r2SCANh gives cubic InPaO<sub>3</sub> (space group Pm-3m, No. 221) (remark: without LO-TO splitting) an ω<sub>max</sub>(Γ) of 407 cm-1.
vdW-DF-cx predicts that rhombohedral MoTeSe (space group R3m, No. 160) has a calculated smallest direct gap of 1.37 eV.
r2SCAN+U predicts that tetragonal Bi<sub>2</sub>MnO<sub>4</sub> (space group P4<sub>2</sub>/mbc, No. 135) has a maximum local moment m<sub>max</sub> of 4.21 Bohr magnetons, a magnetisation μ<sub>0M</sub> of 0.00 T and an energy gain of the FM state over the most stable alternative spin configuration of -17 meV per magnetic atom.
Boltzmann transport at a constant relaxation time (r2SCAN's bands fitted to HSE06's, with spin-orbit coupling) gives Ag2AuGe2Si3P6 (space group I-42m) (temperature: 900, bands: hse06, doping: 19) a thermoelectric power from the band structure alone for 10¹⁹ electrons/cm³ at 900 K of -391 uV/K, a m*<sub>cond</sub> (10¹⁹ electrons/cm³, 900 K) of 0.39 mₑ, an electron Fermi-surface complexity factor (carrier density 10¹⁹ cm⁻³, T = 900 K) of 2.9, a peak thermoelectric power factor (PF) for electrons at 900 K with a constant relaxation time of 10 fs of 36.6 μW/(cm K²), an n-type PF_max (best axis, 900 K, τ = 10 fs) of 37.5 μW/(cm K²) and a ratio of the maximum n-type power factor along the best axis to the worst-axis power factor at the same carrier concentration and 900 K of 1.1.